DFT results

α-AlF₃(11-20) slab, reaction Al* + F* + C2H6(g) → Al(C2H5)* + HF(g) at a top Al atom (originally bonded to 5 F), 1.39 nm^2 surface supercell; ωB97M-V//r²SCAN+rVV10 (remark: not checked against measurements); reaction energy of the ligand's uptake: 1.78 eV
YF3(010), reaction Y(HCOO)* + F* + HCOOH(g) → Y(HCOO)2* + HF(g) at a top Y atom (originally bonded to 8 F), 1.66 nm² cell; HSE06-D3(BJ)//r²SCAN+rVV10 (remark: not checked against measurements); reaction energy of the ligand's uptake: -0.20 eV
HfF₄(100) with an extra HfF₄ formula unit, reaction Hf(OCH3)* + F* + Si(CH3)3(OCH3)(g) → Hf(OCH3)2* + SiF(CH3)3(g) at the added Hf atom (originally bonded to 6 F), 1.52 nm^2 surface supercell; ωB97M-V//r²SCAN+rVV10 (remark: not checked against measurements); reaction energy of the ligand's uptake: -0.49 eV
LaCl3(10-10), reaction La* + Cl* + H2O(g) → La(OH)* + HCl(g) at a top La atom (originally bonded to 8 Cl), 1.96 nm² cell; ωB97M-V//r²SCAN+rVV10 (remark: not checked against measurements); reaction energy of the ligand's uptake: 0.37 eV
fluorinated MgO(111), with 13.1 F per nm², reaction Mg* + F* + Al(CH3)3(g) → Mg(CH3)* + AlF(CH3)2(g) at a top Mg atom (originally bonded to 3 O and 3 F), 1.22 nm^2 surface supercell; rev-vdW-DF2//r²SCAN+rVV10 (remark: not checked against measurements); reaction energy of the ligand's uptake: 0.98 eV
(111) CaF₂ surface, reaction Ca(C2H5)* + F* + Zn(C2H5)2(g) → Ca(C2H5)2* + ZnF(C2H5)(g) at a top Ca atom (originally bonded to 7 F), 1.52 nm^2 surface supercell; ωB97M-V//r²SCAN+rVV10 (remark: not checked against measurements); reaction energy of the ligand's uptake: 2.03 eV
ZrF₄ in the amorphous phase, reaction Zr(OCH3)2* + F* + CH3OH(g) → Zr(OCH3)3* + HF(g) at a top Zr atom (originally bonded to 6 F), 1.39 nm^2 surface supercell; RPBE//r²SCAN+rVV10 (remark: not checked against measurements; a state may be metastable; one site of one small amorphous model); reaction energy of the ligand's uptake: 0.73 eV
fluorinated monoclinic HfO2(-111), with 18.3 F per nm², reaction Hf(acnac)2* + F* + Hacnac(g) → Hf(acnac)3* + HF(g) (acnac = 4-iminopent-2-en-2-olate) at a top Hf atom (originally bonded to 6 F; already out on the surface, 6.3 Å from its lattice site), in a rebuilt form of the surface, 1.31 nm² cell; r²SCAN+rVV10 (remark: not checked against measurements; crowded by its periodic images; includes a rearrangement of the surface; the surface has many rebuilt forms, and lower ones may exist; the surface is metastable, as it has a lower form); reaction energy of the ligand's uptake: 0.54 eV
F-covered bixbyite Y₂O₃(111) with 3.1 F atoms per nm², reaction Y* + F* + H2(g) → YH* + HF(g) at a top Y atom (originally bonded to 3 O and 3 F), 1.94 nm^2 surface supercell; RPBE//r²SCAN+rVV10 (remark: not checked against measurements); reaction energy of the ligand's uptake: 2.19 eV
pristine Cu₂O(111) surface, reaction CuCl(py)* + pyridine(g) → CuCl(py)2* (py = pyridine) at a top Cu atom (originally bonded to 1 O), 1.24 nm^2 surface supercell; RPBE//r²SCAN+rVV10 (remark: not checked against measurements; another spin state is close in energy; crowded by its periodic images; its electronic state is in doubt); reaction energy of the ligand's uptake: 0.13 eV
chlorinated monoclinic HfO₂(-111) surface at a Cl coverage of 9.2 nm⁻², reaction Hf(OH)3* + Cl* + H2O(g) → Hf(OH)4* + HCl(g) at a top Hf atom (originally bonded to 4 O and 3 Cl), 1.31 nm^2 surface supercell; rev-vdW-DF2//r²SCAN+rVV10 (remark: not checked against measurements; a state may be metastable; includes the strain of a crowded layer; may include a rearrangement of the surface); reaction energy of the ligand's uptake: -0.18 eV
GaF₃(01-12) surface at its five-coordinated site, reaction Ga* + THF(g) → Ga(THF)* at a top Ga atom (originally bonded to 5 F), 2.01 nm^2 surface supercell; r²SCAN+rVV10 (remark: not checked against measurements); reaction energy of the ligand's uptake: -1.98 eV
unmodified anatase TiO₂(101), reaction Ti* + CF3COOH(g) → Ti(CF3COO)* + H* (on O) at a top Ti atom (originally bonded to 5 O), 1.55 nm^2 surface supercell; RPBE//r²SCAN+rVV10 (remark: not checked against measurements); reaction energy of the ligand's uptake: -0.29 eV
(110) CoF₂ surface, reaction CoCl* + F* + SiCl4(g) → CoCl2* + SiFCl3(g) at a top Co atom (originally bonded to 5 F), 1.25 nm^2 surface supercell; r²SCAN+rVV10 (remark: not checked against measurements; a structure isn't fully relaxed); reaction energy of the ligand's uptake: -0.85 eV
fluorine-passivated α-Al₂O₃(0001) with 10.2 fluorine atoms per nm², reaction AlBr2* + F* + HBr(g) → AlBr3* + HF(g) at a top Al atom (originally bonded to 3 F and 3 O), restructured surface, 1.37 nm² supercell; HSE06-D3(BJ)//r²SCAN+rVV10 (remark: not checked against measurements; a state may be metastable; the surface has many rebuilt forms, and lower ones may exist); reaction energy of the ligand's uptake: 0.44 eV
amorphous SiO2 with 1.4 free OH per nm², reaction Si* + Htfac(g) → Si(tfac)* + H* (on O) (tfac = trifluoroacetylacetonate) at a top Si atom (originally bonded to 4 O), 1.45 nm² cell; rev-vdW-DF2//r²SCAN+rVV10 (remark: not checked against measurements; one patch of a glass that a learned potential made; the site is in a strained three-membered ring; the surface is metastable, as it has a lower form); reaction energy of the ligand's uptake: -1.37 eV